Calculated properties

Formula; Case; Method; Remark; Result
aqueous equilibrium [Bi(H2O)8]³⁺ + C10H12N2O8⁴⁻ ⇌ [Bi(C10H12N2O8)(H2O)2]⁻ + 6 H2O; ligand, in any protonation state: ethylenediaminetetraacetate; ωB97M-V/SMD//B3LYP-D4 with 12 explicit outer waters; "this method missed its lab check; the method's mean absolute error on like measurements is 2.5 log units"; "log10 of the binding constant at 25 °C 39.2; standard Gibbs energy of reaction at 25 °C -223.9 kJ/mol"
aqueous equilibrium [Ag(H2O)5]⁺ + C10H12N2O8⁴⁻ ⇌ [Ag(C10H12N2O8)(H2O)]³⁻ + 4 H2O; ligand, in any protonation state: ethylenediaminetetraacetate; ωB97M-V/C-PCM//B3LYP-D4 with no outer waters; "the same calculation in ωB97M-V/SMD missed its lab check; a structure keeps a stray imaginary mode"; log10 of the binding constant at 25 °C 26.8
[Bi(NH3)2(H2O)6]³⁺(aq) + NH3(aq) ⇌ [Bi(NH3)3(H2O)5]³⁺(aq) + H2O; -; PBE0-D3(BJ)/SMD//B3LYP-D4 with no outer waters; "the same calculation in ωB97M-V/SMD missed its lab check; the method's mean absolute error on like measurements is 10.0 log units"; log10 of the binding constant at 25 °C 4.9
[Ga(H2O)6]³⁺(aq) + C4H13N3(aq) ⇌ [Ga(C4H13N3)(H2O)3]³⁺(aq) + 3 H2O; ligand, in any protonation state: diethylenetriamine; ωB97M-V/SMD//B3LYP-D4 with 12 explicit outer waters; "this method missed its lab check; the method's mean absolute error on like measurements is 2.5 log units"; "log10 of the binding constant at 25 °C 16.0; standard Gibbs energy of reaction at 25 °C -91.4 kJ/mol"
solution equilibrium F^- + [CeF(H2O)7]^3+ <=> [CeF2(H2O)6]^2+ + H2O with water as the solvent; -; PBE0-D3(BJ)/SMD//B3LYP-D4 with 12 explicit outer waters; "the same calculation in ωB97M-V/SMD missed its lab check; the method's mean absolute error on like measurements is 3.3 log units"; log10 of the binding constant at 25 °C 8.4
anation of [Rh(H2O)6]³⁺ by C2H3O2⁻ in aqueous medium to yield [Rh(C2H3O2)(H2O)5]²⁺ and H2O; ligand, in any protonation state: acetate; ωB97M-V/SMD//B3LYP-D4 with no outer waters; "this method missed its lab check; the method's mean absolute error on like measurements is 9.3 log units"; "log10 of the binding constant at 25 °C 17.4; standard Gibbs energy of reaction at 25 °C -99.5 kJ/mol"
complexation equilibrium [FeBr(H2O)5]²⁺ + Br⁻ ⇌ [FeBr2(H2O)4]⁺ + H2O in water; -; r2SCAN-D4/SMD//B3LYP-D4 with 12 explicit outer waters; "the same calculation in ωB97M-V/SMD missed its lab check; the method's mean absolute error on like measurements is 2.9 log units"; log10 of the binding constant at 25 °C -1.6
equilibrium [Ca(H2O)9]²⁺ + C10H12N2O8⁴⁻ ⇌ [Ca(C10H12N2O8)(H2O)2]²⁻ + 7 H2O in aqueous solution; ligand, in any protonation state: ethylenediaminetetraacetate; ωB97M-V/SMD//B3LYP-D4 with no outer waters; "this method missed its lab check; the method's mean absolute error on like measurements is 9.3 log units"; "log10 of the binding constant at 25 °C 36.3; standard Gibbs energy of reaction at 25 °C -207.2 kJ/mol"
the aqueous equilibrium [VO(H2O)5]²⁺ + C3H2O4²⁻ ⇌ [VO(C3H2O4)(H2O)3] + 2 H2O; ligand, in any protonation state: malonate; r2SCAN-D4/SMD//B3LYP-D4 with no outer waters; "the same calculation in ωB97M-V/SMD missed its lab check; the method's mean absolute error on like measurements is 10.1 log units"; log10 of the binding constant at 25 °C 24.1
formation of [Ag(C2H7NO)2]⁺ from [Ag(C2H7NO)(H2O)]⁺ and C2H7NO in aqueous solution with release of H2O; ligand, in any protonation state: ethanolamine; ωB97M-V/SMD//B3LYP-D4 with no outer waters; "this method missed its lab check; the method's mean absolute error on like measurements is 9.3 log units"; "log10 of the binding constant at 25 °C 5.4; standard Gibbs energy of reaction at 25 °C -31.1 kJ/mol"
the aqueous equilibrium [Ga(C6H5N3)(H2O)5]³⁺ + C6H5N3 ⇌ [Ga(C6H5N3)2(H2O)4]³⁺ + H2O; ligand, in any protonation state: benzotriazole; PBE0-D3(BJ)/SMD//B3LYP-D4 with 12 explicit outer waters; "the same calculation in ωB97M-V/SMD missed its lab check; the method's mean absolute error on like measurements is 3.3 log units"; log10 of the binding constant at 25 °C 1.4
the aqueous equilibrium [VO(H2O)5]²⁺ + C2H4O7P2⁴⁻ ⇌ [VO(C2H5O7P2)(OH)(H2O)2]²⁻ + 2 H2O; ligand, in any protonation state: 1-hydroxyethane-1,1-diphosphonate; PBE0-D3(BJ)/SMD//B3LYP-D4 with 12 explicit outer waters; "the same calculation in ωB97M-V/SMD missed its lab check; the method's mean absolute error on like measurements is 3.3 log units; a structure keeps a stray imaginary mode"; log10 of the binding constant at 25 °C 21.2
aqueous equilibrium [Ti(H2O)6]³⁺ + C2H4O7P2⁴⁻ ⇌ [Ti(C2H5O7P2)(OH)(H2O)3]⁻ + 2 H2O; ligand, in any protonation state: 1-hydroxyethane-1,1-diphosphonate; r2SCAN-D4/SMD//B3LYP-D4 with 12 explicit outer waters; "the same calculation in ωB97M-V/SMD missed its lab check; the method's mean absolute error on like measurements is 2.9 log units"; log10 of the binding constant at 25 °C 21.7
anation of [Mn(H2O)6]³⁺ by C2H3O2⁻ in aqueous medium to yield [Mn(C2H3O2)(H2O)5]²⁺ and H2O; ligand, in any protonation state: acetate; ωB97M-V/SMD//B3LYP-D4 with no outer waters; "this method missed its lab check; the method's mean absolute error on like measurements is 9.3 log units"; "log10 of the binding constant at 25 °C 18.9; standard Gibbs energy of reaction at 25 °C -108.1 kJ/mol"
complexation equilibrium [Mn(C3H2O4)(H2O)4](aq) + C3H2O4²⁻(aq) ⇌ [Mn(C3H2O4)2(H2O)2]²⁻(aq) + 2 H2O; ligand, in any protonation state: malonate; ωB97M-V/SMD//B3LYP-D4 with 12 explicit outer waters; "this method missed its lab check; the method's mean absolute error on like measurements is 2.5 log units"; "log10 of the binding constant at 25 °C 1.9; standard Gibbs energy of reaction at 25 °C -10.7 kJ/mol"
aqueous equilibrium [Au(H2O)4]³⁺ + C10H12N2O8⁴⁻ ⇌ [Au(C10H13N2O8)(OH)]⁻ + 3 H2O; ligand, in any protonation state: ethylenediaminetetraacetate; PBE0-D3(BJ)/SMD//B3LYP-D4 with no outer waters; "the same calculation in ωB97M-V/SMD missed its lab check; the method's mean absolute error on like measurements is 10.0 log units"; log10 of the binding constant at 25 °C 85.0